compound & space group & method & threshold energy for direct absorption of 1 per micrometer [eV] & theoretical absorption onset energy minus bandgap [eV] & threshold energy for direct absorption of 10 per micrometer [eV] & coefficient of direct absorption for 589 nm light [per μm] & photovoltaic efficiency limit of a 0.5 μm film from direct optical transitions [%] \\
\hline
CoH5Na2 & P4/mmm & r²SCAN shifted to the HSE06 gap & 3.32 & 0.61 & 5.75 & 0.00 & 2.6 \\